DFT results

rutile SnO₂ [P4₂/mnm, no. 136], Zn–F complex (Zn_Sn–F_O), charge -1, atom: Sn with 5 O at 1.99 to 2.09 Å and 1 F at 2.13 Å, 2.1 Å from the defect by HSE06 ΔSCF on r2SCAN geometries (remark: such values missed their lab check, which had only other elements) => Sn 3d BE shift vs. pristine crystal -0.12 eV